| crystal | system | method | remark | net Bader charge of the zinc atom in the ground state [e] | Q_Bader of Zn (final state, incl. core-hole charge) [e] |
|---|---|---|---|---|---|
| fluorinated wurtzite ZnO(10-10), with 11.9 F per nm² | surface Zn atom (bonded to O and 2 F, and to F of the adsorbate; 1.2 Å below the adsorbate-free surface's top heavy atom) beside intact adsorbed MoF6, coverage 0.75 per nm² | r2SCAN on r2SCAN+rVV10 geometries | the surface is metastable, as it has a lower form; partly dissociated, with a bond stretched by over 18%; at best metastable, as a reacted form is lower; a bond of the surface opens | 1.46 | 2.08 |